DFT results

With PET-OMat-S (machine-learned potential), we obtain for LaAgZn [P-6m2] a formation energy of -0.35 eV atom⁻¹.
With PET-OMAD-S (machine-learned potential), we obtain for ordered Ta0.6Nb0.4N [Amm2] (+1% biaxial strain in the (001) plane) a volume of 10.8 A^3/atom.